{"compound": "AgSc6TeSe", "space_group": "P-62m, no. 189", "method": "r²SCAN", "D(E) averaged from about 0.4 eV below to about 0.4 eV above EF [states/eV per atom]": 0.970}
{"compound": "Ru8Ge", "space_group": "I4/mmm, no. 139", "method": "PET-OMat-S (machine-learned potential)", "average volume per atom [Å³ per atom]": 14.0}
{"compound": "IrNiSi", "space_group": "P4/nmm", "system": "at 1.5 GPa", "method": "PET-OMat-S (machine-learned potential)", "average volume per atom [Å³ per atom]": 12.5}
{"compound": "VZr2HfTe8", "space_group": "P2/m, no. 10", "method": "HISS", "theoretical Eg [eV]": 0.00}
{"compound": "AlSc2YN4", "space_group": "C2/m, no. 12", "system": "under biaxial strain of +1% in the (010) plane", "method": "PBEsol", "elastic strain energy [meV atom⁻¹]": 2.897, "mean in-plane stress (negative in compression) [GPa]": 4.205}
{"compound": "C6H8Cl6Cu2N4", "space_group": "P-1, no. 2", "method": "M11", "remark": "not the ground state", "net magnetization [μ_B/atom]": 0.08}
{"compound": "Hf3TaSiGe", "space_group": "Aem2", "method": "PET-OMat-S (machine-learned potential)", "G_VRH [GPa]": 97.88, "polycrystalline Young's modulus (Hill) [GPa]": 240.5, "maximum phonon frequency at Γ (simulation cell) [cm⁻¹]": 352.8, "total-energy difference E − E(ordered C2) [meV atom⁻¹]": -3.807, "Poisson's ratio (Voigt–Reuss–Hill average)": 0.228, "polycrystalline longitudinal sound velocity [km s⁻¹]": 4.752}
{"compound": "Pd2CeMgP2", "space_group": "P-3m1, no. 164", "method": "PET-OMat-S (machine-learned potential)", "K0 [GPa]": 94}